formula	symmetry	system	method	result
RbSb2Se4 (1 1 0) surface	P-1	10.6 Å film	HISS+SOC	ionization potential (IP) 5.28 eV
Ti4AuSiN2	P-6m2	neutral Au interstitial, 32-atom cell, from the pure elements	PET-OMat-S (machine-learned potential)	ΔEf 1.52 eV